{"compound": "gas-phase reaction CH2CHNH2 → CH2CH + NH2", "method": "optB88-vdW//PBE0-D3(BJ)", "remark": "not checked against measurements", "Δ_rH(298 K) [kJ mol⁻¹]": 422.9}
{"compound": "gas-phase dissociative ionization e⁻ + ZnEt2(NHMe2) → ZnEt2⁺ + HNMe2 + 2 e⁻", "method": "B2GP-PLYP-D3(BJ)//ωB97X-D3(BJ)", "remark": "not checked against measurements", "0 K thermochemical limit for the reaction [eV]": 8.54}
{"compound": "the aqueous cleavage of the Si-Si bond of SiH(GeH3)(SiH3)-SiH3 (a cluster model of SiGe) by water", "system": "3 further explicit waters, in pure water, direct path with no adduct", "method": "LC-ωPBE-D3(BJ)/SMD//B3LYP-D4", "remark": "this method missed its lab check", "largest free energy barrier at 25 °C measured from the reactants or any preceding minimum [kJ mol⁻¹]": 152.6, "log10 k (Eyring, per bond, k in s⁻¹, 25 °C, pure water)": -13.9}
{"compound": "bare Mo(110) slab", "system": "surface Mo atom (bonded to 10 Mo, and to N and Hf of the adsorbate; 0.1 Å above the adsorbate-free surface's top heavy atom) beside intact adsorbed Hf(NMe2)4, coverage 0.89 × 10¹⁴ cm⁻²", "method": "r²SCAN+rVV10", "shortest Mo–Mo bond length [Å]": 2.72, "length of the longest molybdenum–molybdenum bond [Å]": 3.18, "bond length between surface Mo and adsorbate N [Å]": 2.30, "bond length between surface Mo and adsorbate Hf [Å]": 2.95}
{"compound": "TaAl3", "space_group": "I4/mmm", "system": "missing Al atom, TiAl3 prototype, Pearson symbol tI8", "method": "r²SCAN + transition-state theory with r²SCAN vibrations", "remark": "this method missed its lab check on diffusion in compounds", "lg D of the migrating defect in the [001] direction (c axis), D in cm² s⁻¹, 300 °C": -13.2}
{"compound": "bare Rh(111)", "system": "N atom (in C2H6N; bonded to 2 C, and to 2 Rh of the surface) of reacted Sn(NMe2)4 (split into C6H18N3Sn (on Rh) and C2H6N (on Rh)), coverage 1.01 per nm²", "method": "RPBE ΔSCF on r²SCAN+rVV10 geometries", "remark": "its lab check passed, but had no case like this; other products may be lower", "BE(N 1s) relative to the Fermi edge with single-line experimental calibration [eV]": 398.49}
{"compound": "gas-phase ion-pair formation e⁻ + TiCl4(NCMe) → TiCl3(NCMe)⁺ + Cl⁻ + e⁻", "system": "NCMe: acetonitrile", "method": "r²SCAN-D4//ωB97X-D3(BJ)", "remark": "not checked against measurements", "0 K thermochemical limit for the reaction [eV]": 6.63}
{"compound": "gaseous FeH(CO)", "system": "name: carbonylhydridoiron", "method": "CCSD(T)//ωB97X-D3(BJ)", "remark": "not checked against measurements", "IE_v [eV]": 8.40, "adiabatic ionization energy [eV]": 7.78, "vertical electron affinity [eV]": 0.77, "adiabatic electron affinity (EA_a) [eV]": 1.07, "anion vertical detachment energy [eV]": 1.15}
{"compound": "fluorine incorporated in place of oxygen in an amorphous oxide of In, Ga and Zn in the atomic ratio 2:3:1", "system": "charge -1, as a fluoride ion, with two electrons trapped near it, with F bonded to In at 2.10 Å, Zn at 2.35 Å, In at 2.35 Å", "method": "r2SCAN meta-GGA", "remark": "a learned potential made the glass; in a larger cell the conduction band may take its electrons", "ω_max of the defect (harmonic, host fixed) [cm-1]": 371, "net atomic charge of that F from Bader analysis [e]": -0.79}
{"compound": "wurtzite GaN with 4.17% Zn and 2.08% Ta on the cation sublattice", "system": "no applied stress, one SQS realization with cell contents Ga45Zn2TaN48", "method": "r2SCAN meta-GGA", "remark": "the same calculation in r2SCAN+rVV10 missed its lab check", "high-frequency dielectric constant perpendicular to the c axis": 5.49, "ε_zz^∞ (z ∥ c)": 5.68}
{"compound": "amorphous SiO2 bearing 4.1 OH groups per square nanometer", "system": "N atom (bonded to 2 C and Al, and to Si of the surface) of intact adsorbed Al(NMe2)3, coverage 0.69 × 10¹⁴ cm⁻²", "method": "PBEsol ΔSCF on r²SCAN+rVV10 geometries", "remark": "its lab check passed, but had no case like this; one small patch, and a learned potential made the glass; the surface is metastable, as it has a lower form; at best metastable, as a reacted form is lower", "N 1s binding energy (referenced to the vacuum level of the adsorbate-free surface, calibrated to one measured line) [eV]": 404.43}
{"compound": "polar o-HfO2 (101) (bulk Pmn2_1, free-standing slab, 8 cation layers)", "system": "indexed with a = 3.4 Å, b = 5.1 Å, c = 3.8 Å, no adsorbates, positive and negative faces defined by the polarization of the unrelaxed slab", "method": "LDA on r²SCAN+rVV10 geometries", "remark": "not checked against measurements", "parent-crystal ΔE vs. bulk monoclinic (P21/c) [meV per cation]": 101.0}